First-principles data

Crystal & Case & Method & Remark & ¹¹⁵In hyperfine tensor average (A$_{xx}$ + A$_{yy}$ + A$_{zz}$)/3 [MHz] & Weakest principal hyperfine coupling to the indium-115 nucleus [MHz] & ¹¹⁵In A-tensor principal value (middle by absolute value) [MHz] & Strongest principal hyperfine coupling to the indium-115 nucleus [MHz] \\
\hline
amorphous InGaZnO4 (cooled at 270 K/ps) & In atom (neighbours O at 2.03, 2.04, 2.07 and 2.31 Å; nearest metal In at 3.18 Å; 2.18 Å from the defect) at an O vacancy (charge +1; the missing O was bonded to 1 In, 1 Ga and 2 Zn; nearest metals Ga at 1.9 Å, In at 2.2 Å, Zn at 2.4 Å, Zn at 2.6 Å and Ga at 3.4 Å) & HSE06 on r²SCAN geometries & not checked against measurements; a learned potential made the glass; this method's Ga and In couplings were 30 to 70% too small in two measured radicals; the isotropic part lacks core polarization; this form is never the stable one in HSE06 & 385 & 363 & 366 & 426 \\